Compound, System, Functional, Remark, Result
hydrogen interstitial in low-density a-InGaZnO4 with a density of 5.53 g cm⁻³, "168-atom supercell, sample 2, E_F at the CBM, referenced to ½H2", r2SCAN, a learned potential made the glass; not checked against measurements, "formation energy at the most stable site (charge +1) -1.22 eV; formation energy at the most stable site (charge -1, counting only the hydride at -1) 0.84 eV"
interstitial H in amorphous In-Ga-Zn oxide (In:Ga:Zn = 3:1:2), "168-atom sample no. 5, Fermi level at the conduction band minimum, against ½H2", r2SCAN, a learned potential made the glass; not checked against measurements, "formation energy at the most stable site (charge +1) -1.32 eV; formation energy at the most stable site (charge -1, counting only the hydride at -1) 1.00 eV"
interstitial H in amorphous In-Ga-Zn oxide (In:Ga:Zn = 1:4:1), "174-atom sample no. 8, Fermi level at the conduction band minimum, against ½H2", HSE06, a learned potential made the glass; not checked against measurements; includes a lasting rearrangement of the glass, "formation energy at the most stable site (charge -1, as a hydroxyl beside two trapped electrons) -0.14 eV"
V_O in a-In-Ga-Zn-O (In:Ga:Zn = 4:2:3), "sample mean, E_F at the conduction-band edge, referenced to ½O2", HSE06 (relaxed in HSE06), a learned potential made the glass; not checked against measurements, formation energy at the most stable site (charge +2) 1.91 eV; formation energy at the most stable site (charge 0) 2.40 eV
missing oxygen atom in the amorphous In2O3 network, "sample mean, E_F at the conduction-band edge, referenced to ½O2", DD-PBE0, a learned potential made the glass; not checked against measurements, formation energy at the most stable site (charge +2) 1.59 eV; formation energy at the most stable site (charge 0) 2.26 eV
interstitial H in amorphous In-Zn oxide (In:Zn = 1:2), "156-atom sample no. 4, Fermi level at the conduction band minimum, against ½H2", HSE06 (relaxed in HSE06), a learned potential made the glass; not checked against measurements; includes a lasting rearrangement of the glass, "formation energy at the most stable site (charge -1, as a hydroxyl beside two trapped electrons) 0.31 eV"
interstitial H in amorphous Ga-Zn oxide (Ga:Zn = 2:1), "mean over samples, Fermi level at the conduction band minimum, against ½H2", HSE06 (relaxed in HSE06), a learned potential made the glass; not checked against measurements, "formation energy at the most stable site (charge +1) -0.31 eV; formation energy at the most stable site (charge -1, counting only the hydride at -1) 0.03 eV"
hydrogen interstitial (H_i) in amorphous In-Ga oxide with In:Ga = 3:1, "180-atom supercell, sample 8, E_F at the CBM, referenced to ½H2", HSE06, a learned potential made the glass; not checked against measurements; includes a lasting rearrangement of the glass, "formation energy at the most stable site (charge -1, as a hydroxyl beside two trapped electrons) 0.05 eV"
O vacancy in amorphous In–Ga–O with a cation ratio In:Ga of 1:2, "180-atom supercell, sample 7, E_F at the CBM, referenced to ½O2", HSE06 (relaxed in HSE06), a learned potential made the glass; not checked against measurements, formation energy at the most stable site (charge +2) 2.05 eV; formation energy at the most stable site (charge 0) 2.39 eV
an O vacancy in amorphous In-Ga-Zn oxide (In:Ga:Zn = 2:1:2), "161-atom sample no. 5, Fermi level at the conduction band minimum, against ½O2", HISS, a learned potential made the glass; not checked against measurements; corrected for the glass's own relaxation, formation energy at the most stable site (charge +2) 2.81 eV
hydrogen interstitial (H_i) in amorphous In-Ga oxide with In:Ga = 2:1, "180-atom supercell, sample 6, E_F at the CBM, referenced to ½H2", r2SCAN, a learned potential made the glass; not checked against measurements, "formation energy at the most stable site (charge +1) -1.38 eV; formation energy at the most stable site (charge -1, counting only the hydride at -1) 0.94 eV; formation energy at the most stable site (charge -1, as a hydroxyl beside two trapped electrons) 0.10 eV"
a-In-Ga-Zn-O (In:Ga:Zn = 5:1:3) containing an H_i defect, "168-atom supercell, sample 2, E_F at the CBM, referenced to ½H2", HSE06, a learned potential made the glass; not checked against measurements; includes a lasting rearrangement of the glass, "formation energy at the most stable site (charge -1, as a hydroxyl beside two trapped electrons) 0.00 eV"
a-In-Ga-Zn-O (In:Ga:Zn = 2:3:1) containing an H_i defect, "174-atom supercell, sample 1, E_F at the CBM, referenced to ½H2", HSE06 (relaxed in HSE06), a learned potential made the glass; not checked against measurements; includes a lasting rearrangement of the glass, "formation energy at the most stable site (charge -1, as a hydroxyl beside two trapped electrons) 0.40 eV"
hydrogen interstitial (H_i) in amorphous In-Ga oxide with In:Ga = 1:5, "180-atom supercell, sample 3, E_F at the CBM, referenced to ½H2", DD-PBE0, a learned potential made the glass; not checked against measurements; includes a lasting rearrangement of the glass, "formation energy at the most stable site (charge -1, as a hydroxyl beside two trapped electrons) -0.10 eV"
interstitial H in amorphous In-Ga oxide (In:Ga = 1:1), "180-atom sample no. 3, Fermi level at the conduction band minimum, against ½H2", HSE06, a learned potential made the glass; not checked against measurements, "formation energy at the most stable site (charge +1) -1.13 eV; formation energy at the most stable site (charge -1, counting only the hydride at -1) 1.05 eV"
hydrogen interstitial (H_i) in amorphous In-Zn oxide with In:Zn = 2:1, "168-atom supercell, sample 8, E_F at the CBM, referenced to ½H2", HSE06, a learned potential made the glass; not checked against measurements; corrected for the glass's own relaxation, formation energy at the most stable site (charge +1) -1.58 eV
hydrogen interstitial (H_i) in amorphous Ga-Zn oxide with Ga:Zn = 1:5, "150-atom supercell, sample 4, E_F at the CBM, referenced to ½H2", HISS, a learned potential made the glass; not checked against measurements; includes a lasting rearrangement of the glass, "formation energy at the most stable site (charge -1, as a hydroxyl beside two trapped electrons) 0.12 eV"
V_O in a-In-Ga-Zn-O (In:Ga:Zn = 10:1:1), "sample mean, E_F at the conduction-band edge, referenced to ½O2", r2SCAN, a learned potential made the glass; not checked against measurements, formation energy at the most stable site (charge +2) 1.07 eV; formation energy at the most stable site (charge 0) 2.48 eV
interstitial H in amorphous In-Ga-Zn oxide (In:Ga:Zn = 1:1:2), "162-atom sample no. 7, Fermi level at the conduction band minimum, against ½H2", r2SCAN, a learned potential made the glass; not checked against measurements; corrected for the glass's own relaxation, formation energy at the most stable site (charge +1) -1.16 eV
a-In-Ga-Zn-O (In:Ga:Zn = 1:3:6) containing an H_i defect, "154-atom supercell, sample 5, E_F at the CBM, referenced to ½H2", HSE06 (relaxed in HSE06), a learned potential made the glass; not checked against measurements; includes a lasting rearrangement of the glass, "formation energy at the most stable site (charge -1, as a hydroxyl beside two trapped electrons) 0.34 eV"
amorphous Ga2O3 containing an H_i defect, "180-atom supercell, sample 8, E_F at the CBM, referenced to ½H2", HSE06 (relaxed in HSE06), a learned potential made the glass; not checked against measurements; includes a lasting rearrangement of the glass, "formation energy at the most stable site (charge -1, as a hydroxyl beside two trapped electrons) 0.31 eV"
O vacancy in amorphous In–Zn–O with a cation ratio In:Zn of 1:5, "150-atom supercell, sample 3, E_F at the CBM, referenced to ½O2", HISS, a learned potential made the glass; not checked against measurements; corrected for the glass's own relaxation, formation energy at the most stable site (charge +2) 2.81 eV
O vacancy in amorphous In–Zn–O with a cation ratio In:Zn of 1:1, "162-atom supercell, sample 6, E_F at the CBM, referenced to ½O2", HSE06, a learned potential made the glass; not checked against measurements, formation energy at the most stable site (charge +2) 1.90 eV; formation energy at the most stable site (charge 0) 2.32 eV
a-In-Ga-Zn-O (In:Ga:Zn = 1:3:2) containing an H_i defect, "168-atom supercell, sample 6, E_F at the CBM, referenced to ½H2", r2SCAN, a learned potential made the glass; not checked against measurements, "formation energy at the most stable site (charge +1) -0.76 eV; formation energy at the most stable site (charge -1, counting only the hydride at -1) 0.52 eV; formation energy at the most stable site (charge -1, as a hydroxyl beside two trapped electrons) 0.35 eV"